r2SCAN+rVV10 predicts that Pb substituting for Sn in SrSnO3 [R-3c] (1 in 8) has a substitutional energy of 3.04 eV. DFT (PBEsol) gives $\mathrm{Zr_{Hf}}$ in Hf$_2$Pt$_9$Zn intermetallic [P4/mmm] (1 out of 8) a substitutional energy of 0.14 eV.